{"formula": "Eu₂AmTaO₆", "sg": "No. 14", "xc": "HSE06", "calculated bandgap [eV]": 1.15}